Computed values

r²SCAN ΔSCF on r²SCAN+rVV10 geometries run on clean GaAs(110) surface, C atom (bonded to 3 H and C) of intact adsorbed EtOH, at a coverage of 0.74/nm² (remark: its lab check passed, but had no case like this) finished: BE(C 1s) relative to E_vac of the surface prior to adsorption (single-line experimental calibration) = 290.44 eV